DFT results

crystal, space group, theory, result
RuRh2, I4/mmm, DFT (r2SCAN), mean Bader atomic volume of ruthenium 13.2 Å3; mean Bader atomic volume of rhodium 13.9 Å3
ZrPd9In2, "P4/mmm, tetragonal", DFT (r2SCAN), mean Bader atomic volume of zirconium 12.3 Å3; mean Bader atomic volume of palladium 16.7 Å3; mean Bader atomic volume of indium 14.8 Å3
MnRuIrAl, "F-43m, cubic", DFT (r2SCAN), mean Bader atomic volume of manganese 9.4 Å3; mean Bader atomic volume of ruthenium 17.9 Å3; mean Bader atomic volume of iridium 21.7 Å3; mean Bader atomic volume of aluminum 4.7 Å3
Sc2ZrInN, "P4/mmm, tetragonal", DFT (r2SCAN), mean Bader atomic volume of scandium 11.7 Å3; mean Bader atomic volume of zirconium 16.9 Å3; mean Bader atomic volume of indium 34.8 Å3; mean Bader atomic volume of nitrogen 14.0 Å3
Mn(HF2)2, "Fddd, orthorhombic", r²SCAN+U, mean Bader atomic volume of manganese 9.6 Å3; mean Bader atomic volume of hydrogen 0.8 Å3; mean Bader atomic volume of fluorine 13.4 Å3
Rb4In2S5, "P-1, triclinic", r²SCAN+rVV10, mean Bader atomic volume of rubidium 29.1 Å3; mean Bader atomic volume of indium 19.0 Å3; mean Bader atomic volume of sulfur 37.5 Å3
Sr2YMn2O7, "P21/m, monoclinic", r²SCAN+U, mean Bader atomic volume of strontium 15.3 Å3; mean Bader atomic volume of yttrium 12.9 Å3; mean Bader atomic volume of manganese 7.0 Å3; mean Bader atomic volume of oxygen 12.6 Å3
K3Lu(PO4)2, "P-3, trigonal", DFT (r2SCAN), mean Bader atomic volume of potassium 18.9 Å3; mean Bader atomic volume of lutetium 11.8 Å3; mean Bader atomic volume of phosphorus 2.8 Å3; mean Bader atomic volume of oxygen 16.4 Å3
KCuBr3, "P21/c, monoclinic", r²SCAN+U+rVV10, mean Bader atomic volume of potassium 20.9 Å3; mean Bader atomic volume of copper 12.5 Å3; mean Bader atomic volume of bromine 34.3 Å3
Y3Mg3Pd2Ag, P-62m, DFT (r2SCAN), mean Bader atomic volume of yttrium 17.7 Å3; mean Bader atomic volume of magnesium 8.8 Å3; mean Bader atomic volume of palladium 38.7 Å3; mean Bader atomic volume of silver 42.6 Å3
EuHg, "Pm-3m, cubic", DFT (r2SCAN), mean Bader atomic volume of europium 22.2 Å3; mean Bader atomic volume of mercury 35.2 Å3
BaV(PO4)2, "P-1, triclinic", r²SCAN+U, mean Bader atomic volume of barium 24.4 Å3; mean Bader atomic volume of vanadium 6.7 Å3; mean Bader atomic volume of phosphorus 2.8 Å3; mean Bader atomic volume of oxygen 15.2 Å3
SrSn2GeBr8, "P2/m, monoclinic", r²SCAN+rVV10, mean Bader atomic volume of strontium 19.7 Å3; mean Bader atomic volume of tin 23.5 Å3; mean Bader atomic volume of germanium 17.8 Å3; mean Bader atomic volume of bromine 39.5 Å3
MgFeSi4O10, "P4/ncc, tetragonal", r²SCAN+U, mean Bader atomic volume of magnesium 5.2 Å3; mean Bader atomic volume of iron 14.1 Å3; mean Bader atomic volume of silicon 2.7 Å3; mean Bader atomic volume of oxygen 16.3 Å3
zinc-blende BeS, -, DFT (r2SCAN), mean Bader atomic volume of beryllium 2.0 Å3; mean Bader atomic volume of sulfur 26.9 Å3
ordered ZnSn0.5Si0.5N2, "Pmn21, orthorhombic", DFT (r2SCAN), mean Bader atomic volume of zinc 10.6 Å3; mean Bader atomic volume of tin 13.2 Å3; mean Bader atomic volume of silicon 3.3 Å3; mean Bader atomic volume of nitrogen 14.1 Å3